Calculated properties

SevenNet-l3i5 (machine-learned potential) predicts that Al2Cl3F3 in Fmmm (remark: doubtful: the cell and its end members may not have kept one structure) has an energy of mixing from AlF3 and AlCl3 in the Pm-3m structure of 90.13 meV/atom.